Compound; Space group; Case; Method; Calculated E_gap [eV]
Nb₂MoZn(1 1 0); #123; slab thickness = 11.5 Å; r2SCAN+SOC; 0.00
BaSrPBr; #160; -; MS0; 1.96